Simulation summary

With SOGGA, we obtain for Sn4Zn2S3Se3 [C2/m] (under 3 GPa pressure) a DOS within ~0.4 eV of E_F of 0.172 states/eV per atom.

With BEEF-vdW, we obtain for WCo2Ni [P4/mmm] (under uniaxial strain of +1.2% in the [001] direction) a cell volume per atom of 11.9 Å³/atom.

With SevenNet-l3i5 (machine-learned potential), we obtain for VNiGe [Pnma] a ΔH_f of -0.36 eV per atom.

Calculations on CrCo3 [I4/mmm] (+1% biaxial strain in the (001) plane) with mBEEF (remark: doubtful) yield a DOS within ~0.2 eV of E_F of 0.797 states/eV per atom, a ⟨v_F⟩ of 2.992 10⁵ m/s, a spin polarization P close to the Fermi level of -53.75 % and a largest single-site spin moment (m_max) of 2.322 μB.

With HSE, we obtain for TiCuGa2 [Cmcm] (on the lattice of ScCuGa2) a calculated band gap of 0.00 eV.

With HSE, we obtain for U2NiZnSn2 [P-6m2] (+3% biaxial strain in the (0001) plane, other dimensions held) a DOS within ~0.2 eV of E_F of 0.514 states/eV per atom and a spin polarization P close to the Fermi level of 32.19 %.

With GGA-PBEsol, we obtain for CdPb4Se5 [I4/mmm] a calculated smallest valence-to-conduction band gap at the same k-point of 0.438 eV.

Calculations on Ag2GeSiTe4 [Ama2] with r²SCAN yield a cell volume per atom of 32.2 Å³/atom.